First-principles data

## TaHf2S2Se4 (No. 156)
DFT (LDA) results
calculated band gap: 0.00 eV

## B2S3 (No. 152)
DFT (PBEsol) results
elastic stiffness constant C13: 12.86 GPa
elastic stiffness constant C33: 43.81 GPa
elastic stiffness constant C44: 27.01 GPa
νH: 0.185
longitudinal sound velocity vl (polycrystalline): 5.217 km s⁻¹
S-wave velocity of the polycrystalline material: 3.244 km s⁻¹

## HfSiC2 (No. 160)
SevenNet-0 (machine-learned potential) results
volume: 13.0 Å3/atom

## FeIrCuZn (No. 216)
PBEsol+SOC results
calculated band gap: 0.00 eV

## WMn2AlB4 (No. 47)
HISS results
net spin moment: 0.63 μB/atom

## ordered Hf0.5Zr0.5Al2 (No. 216)
DFT (LDA) results
optical reflectivity at a wavelength of 589 nm: 60.01 %
refractive index at 589 nm: 4.117
imaginary part of the refractive index at 589 nm: 3.873
refractive index at 193 nm: 1.289
imaginary part of the refractive index at 193 nm: 2.653

## PbCd2SnSe4 (No. 5)
r2SCAN-L results
remark: doubtful: the gap is so narrow that the bands may be crossed or inverted
calculated band gap: 0.14 eV

## ordered ReS0.5Se0.5Te (No. 160)
r2SCAN+rVV10 results
net spin moment: 0.31 μB/atom

## Sc3CuSiSe7 (No. 173)
hybrid DFT (HSE06) results
calculated direct band gap: 2.158 eV

## Al4PAsSb2 (Cm), +3% uniaxial strain along [001]
GW (G₀W₀@r2SCAN) results
calculated band gap: 1.49 eV

## IBrCl2 (No. 2)
r2SCAN+D4 results
calculated band gap: 1.66 eV

## As (C2/m)
rVV10 results
remark: doubtful: it relaxed to a cell whose proportions differ from the given one's by over 8%
electronic DOS in a window of about ±0.4 eV centered on the Fermi energy: 0.141 states/eV per atom
Voigt–Reuss–Hill shear modulus: 23.63 GPa
E_VRH: 59.42 GPa
νH: 0.257
measured: As (R-3m): Young's modulus = 75.8 GPa

## CuMoSe4 (No. 2)
DFT (PBEsol) results
lowest Γ-point phonon frequency excluding acoustic modes (imaginary reported as negative): 66.72 cm⁻¹

## KBa2BiO5 (No. 71), (010) plane strained biaxially by -0.5%
DFT (PBEsol) results
average electron effective mass: 0.72 mₑ

## NaAlSe2 (No. 122)
DFT (LDA) results
hole eff. mass (directional harmonic avg.): 0.544 mₑ

## Ir2NiCu2Al5 (No. 8)
DFT (r2SCAN) results
minimum first-shell distance around Cu: 2.475 angstrom
longest Cu–X distance (X = first-shell neighbor): 2.839 angstrom

## MnPd6In (No. 63)
EV93 results
electronic DOS in a window of about ±0.4 eV centered on the Fermi energy: 0.739 states/eV per atom
spin polarization ratio near the Fermi energy: 2.80 %
maximum local spin moment: 4.028 Bohr magnetons

## C3H2F6O4S2 (P21), at 1 GPa
HSE06+D3 results
calculated band gap: 7.22 eV

## Co4Ga3Pb (No. 123)
DFT (r2SCAN) results
remark: doubtful
enthalpy of formation: 0.07 eV/atom

## NaYIn2Cl6 (R3)
PET-OMat-S (machine-learned potential) results
Voigt–Reuss–Hill shear modulus: 5.48 GPa
E_VRH: 14.54 GPa
elastic stiffness constant C11: 25.92 GPa
elastic stiffness constant C12: 15.63 GPa
elastic stiffness constant C13: 9.26 GPa
elastic stiffness constant C33: 14.75 GPa

## Ge2Cd2SeTe3 (P3m1)
r2SCAN+rVV10 results
ρ_calc: 5.295 g/cm^3
avg. NN distance rNN: 2.745 angstrom
cell parameter a: 4.215 angstrom
c lattice constant: 16.95 angstrom
⟨dNN⟩ (Cd site, 3-fold coordination): 2.680 angstrom

## WSi2C3 (No. 156), pressurized to 6 GPa
DFT (r2SCAN) results
electronic DOS in a window of about ±0.4 eV centered on the Fermi energy: 0.245 states/eV per atom

## SrMg6Zn4 (No. 187)
hybrid DFT (HSE06) results
enthalpy of formation: -0.12 eV/atom

## CoMo2Si2 (No. 12)
DFT (r2SCAN) results
volume: 13.2 Å3/atom

## ZnBiP (No. 156)
DFT (LDA) results
volume: 20.6 Å3/atom

## ordered Hf0.5Ti0.5SnS4 (No. 12), +3.6% (001) biaxial strain, out-of-plane dimension fixed
hybrid DFT (HSE06) results
calculated direct band gap: 0.734 eV
strain energy Es: 18.36 meV atom⁻¹
mean in-plane normal stress in the tension-positive convention: 3.555 GPa

## MoFe2Pt3 (No. 123), (001) plane strained biaxially by -2.4%
BLYP results
electronic DOS in a window of about ±0.2 eV centered on the Fermi energy: 0.705 states/eV per atom
spin polarization ratio near the Fermi energy: -5.65 %
maximum local spin moment: 2.799 Bohr magnetons

## MnAl2PbO6 (No. 146)
GAM results
remark: not the ground state
maximum local spin moment: 3.319 Bohr magnetons

## Ge2H4O2SSe (No. 7), pressurized to 3 GPa
r2SCAN+D3(BJ) results
hole eff. mass (directional harmonic avg.): 1.043 mₑ

## Cd3SnSSe3 (No. 8)
MACE-MPA-0 (machine-learned potential) results
enthalpy of formation: -0.48 eV/atom

## Al4GeO4 (Cmc21)
r2SCAN0 results
calculated band gap: 4.52 eV

## Ti3Nb3Pt2 (No. 25)
PET-OMat-S (machine-learned potential) results
enthalpy of formation: -0.55 eV/atom